At the r2SCAN+rVV10 level, a single Bi adatom at a close-packed step on the Rh(100) surface (remark: the program warned about an electronic state; the slab's magnetism may be an artefact) shows a step attachment energy at the ascending step edge, relative to the terrace (negative if bound to the step) of -0.202 eV.